DFT results

crystal; space group; case; method; remark; result
Ta4W3Mo4; #12; -; PBEsol+DMFT; -; "largest screened d-shell local moment in the paramagnetic phase 0.095 Bohr magnetons; largest unscreened (instantaneous) d-shell local moment 1.732 Bohr magnetons; mass enhancement m*/m 1.029"
K2FeRuO6; #166; -; PBEsol+DMFT; -; "largest screened d-shell local moment in the paramagnetic phase 3.685 Bohr magnetons; largest unscreened (instantaneous) d-shell local moment 3.865 Bohr magnetons"
L12 PtCu3; -; Fe substituting for Pt (Fe_Pt), 25% Fe; PBEsol+DMFT; -; "largest screened d-shell local moment in the paramagnetic phase 2.569 Bohr magnetons; largest unscreened (instantaneous) d-shell local moment 2.715 Bohr magnetons"
MnNiZn6; P4/mmm; Co substituting for Ni, 1 in 4; PBEsol+DMFT; -; "largest screened d-shell local moment in the paramagnetic phase 2.668 Bohr magnetons; largest unscreened (instantaneous) d-shell local moment 2.968 Bohr magnetons"
Mg14CrGa; #187; neutral H interstitial (H_i), 32-atom cell; PBEsol+DMFT; -; "largest screened d-shell local moment in the paramagnetic phase 4.165 Bohr magnetons; largest unscreened (instantaneous) d-shell local moment 4.253 Bohr magnetons"
Sc2MnMoO6; #146; -; PBEsol+DMFT; -; "largest screened d-shell local moment in the paramagnetic phase 4.771 Bohr magnetons; largest unscreened (instantaneous) d-shell local moment 4.795 Bohr magnetons"
(100)-oriented LuMn2Ge2 surface; #139; 3.8 Å film; PBEsol+DMFT; -; "largest screened d-shell local moment in the paramagnetic phase 3.031 Bohr magnetons; largest unscreened (instantaneous) d-shell local moment 3.297 Bohr magnetons"
(010)-oriented CoNi2Te2 surface; #72; 10.4 Å film; PBEsol+DMFT; -; "largest screened d-shell local moment in the paramagnetic phase 0.223 Bohr magnetons; largest unscreened (instantaneous) d-shell local moment 1.426 Bohr magnetons; mass enhancement m*/m 1.601"
MnHfAs2O8; #119; S substituting for O (S_O) (2-fold site), 1 in 24; PBEsol+DMFT; not the ground state; "largest screened d-shell local moment in the paramagnetic phase 4.876 Bohr magnetons; largest unscreened (instantaneous) d-shell local moment 4.889 Bohr magnetons"
BaMnFeAs2; #119; -; PBEsol+DMFT; -; "largest screened d-shell local moment in the paramagnetic phase 3.438 Bohr magnetons; largest unscreened (instantaneous) d-shell local moment 3.624 Bohr magnetons"
Tl2PdHg2Cl8; #12; Ca substituting for Tl (Ca_Tl), 1 in 4; PBEsol+DMFT; -; "largest screened d-shell local moment in the paramagnetic phase 0.677 Bohr magnetons; largest unscreened (instantaneous) d-shell local moment 0.862 Bohr magnetons"
CaFeNiAs2; -; (100) surface slab, about 8 Å thick, with P for the outermost As; PBEsol+DMFT; -; "largest screened d-shell local moment in the paramagnetic phase 1.194 Bohr magnetons; largest unscreened (instantaneous) d-shell local moment 2.022 Bohr magnetons; mass enhancement m*/m 2.175"
Sc15RuN16; #229; -; PBEsol+DMFT; -; "largest screened d-shell local moment in the paramagnetic phase 0.705 Bohr magnetons; largest unscreened (instantaneous) d-shell local moment 1.547 Bohr magnetons"
trirutile Ta2VO6; -; Al substituting for vanadium (Al_V), 1 in 4; PBEsol+DMFT; not the ground state; "largest screened d-shell local moment in the paramagnetic phase 2.886 Bohr magnetons; largest unscreened (instantaneous) d-shell local moment 2.993 Bohr magnetons"
Pt5Ni7; C2/m; -; PBEsol+DMFT; -; "largest screened d-shell local moment in the paramagnetic phase 0.403 Bohr magnetons; largest unscreened (instantaneous) d-shell local moment 1.060 Bohr magnetons; mass enhancement m*/m 1.895"
WCoGe2Si2; #123; -; PBEsol+DMFT; -; "largest screened d-shell local moment in the paramagnetic phase 0.104 Bohr magnetons; largest unscreened (instantaneous) d-shell local moment 1.361 Bohr magnetons"
Pb2ZrNbO6; #160; Bi substituting for Pb (Bi_Pb) (site 1 of 2), 1 in 8; PBEsol+DMFT; -; "largest screened d-shell local moment in the paramagnetic phase 0.077 Bohr magnetons; largest unscreened (instantaneous) d-shell local moment 1.425 Bohr magnetons"
MnFeCoNi; #156; -; PBEsol+DMFT; -; "largest screened d-shell local moment in the paramagnetic phase 0.468 Bohr magnetons; largest unscreened (instantaneous) d-shell local moment 2.101 Bohr magnetons; mass enhancement m*/m 1.674"
MgNiO3; R-3; neutral Ni vacancy, 40-atom cell; PBEsol+DMFT; -; "largest screened d-shell local moment in the paramagnetic phase 0.060 Bohr magnetons; largest unscreened (instantaneous) d-shell local moment 1.225 Bohr magnetons"
Mg2PbMnO6; #146; Bi substituting for Pb (Bi_Pb), 1 in 4; PBEsol+DMFT; -; "largest screened d-shell local moment in the paramagnetic phase 2.977 Bohr magnetons; largest unscreened (instantaneous) d-shell local moment 3.182 Bohr magnetons"
NiAl2O4; I41/amd; Hg substituting for Al, 1 in 8; PBEsol+DMFT; -; "largest screened d-shell local moment in the paramagnetic phase 1.906 Bohr magnetons; largest unscreened (instantaneous) d-shell local moment 1.933 Bohr magnetons"
TiSn3S4Se4; C2; neutral Se vacancy (site 1 of 2), 24-atom cell; PBEsol+DMFT; -; "largest screened d-shell local moment in the paramagnetic phase 0.088 Bohr magnetons; largest unscreened (instantaneous) d-shell local moment 1.463 Bohr magnetons"
(10-10)-oriented Ni3Sn surface; #194; 4.5 Å film; PBEsol+DMFT; -; "largest screened d-shell local moment in the paramagnetic phase 0.373 Bohr magnetons; largest unscreened (instantaneous) d-shell local moment 1.025 Bohr magnetons; mass enhancement m*/m 2.042"
TbFe2Si2; I4/mmm; -; PBEsol+DMFT; not the ground state; "largest screened d-shell local moment in the paramagnetic phase 0.354 Bohr magnetons; largest unscreened (instantaneous) d-shell local moment 1.708 Bohr magnetons"
Cr2In4SeS7; #8; -; PBEsol+DMFT; -; "largest screened d-shell local moment in the paramagnetic phase 3.503 Bohr magnetons; largest unscreened (instantaneous) d-shell local moment 3.692 Bohr magnetons"
Rh7Co; #225; Ir substituting for Rh (Ir_Rh) (next to 12 Rh), 1 in 28; PBEsol+DMFT; not the ground state; "largest screened d-shell local moment in the paramagnetic phase 1.266 Bohr magnetons; largest unscreened (instantaneous) d-shell local moment 1.844 Bohr magnetons"
TaV3Te8; P-6m2; neutral Te vacancy (site 2 of 4), 36-atom cell; PBEsol+DMFT; -; "largest screened d-shell local moment in the paramagnetic phase 0.929 Bohr magnetons; largest unscreened (instantaneous) d-shell local moment 2.091 Bohr magnetons"
TaWV2S8; #25; Fe substituting for vanadium (Fe_V) (site 1 of 2), 1 in 4; PBEsol+DMFT; -; "largest screened d-shell local moment in the paramagnetic phase 0.600 Bohr magnetons; largest unscreened (instantaneous) d-shell local moment 1.847 Bohr magnetons"
CaRu2SiP; #42; -; PBEsol+DMFT; -; "largest screened d-shell local moment in the paramagnetic phase 0.074 Bohr magnetons; largest unscreened (instantaneous) d-shell local moment 1.404 Bohr magnetons; mass enhancement m*/m 1.090"
MgRh2Ni; #119; neutral missing Rh atom (v_Rh) (site 2 of 2), 32-atom cell; PBEsol+DMFT; -; "largest screened d-shell local moment in the paramagnetic phase 0.226 Bohr magnetons; largest unscreened (instantaneous) d-shell local moment 1.191 Bohr magnetons"
Ta2NbVN4; P-6m2; -; PBEsol+DMFT; -; "largest screened d-shell local moment in the paramagnetic phase 0.055 Bohr magnetons; largest unscreened (instantaneous) d-shell local moment 1.685 Bohr magnetons"
MnPt3Al2; #123; -; PBEsol+DMFT; -; "largest screened d-shell local moment in the paramagnetic phase 3.875 Bohr magnetons; largest unscreened (instantaneous) d-shell local moment 3.974 Bohr magnetons"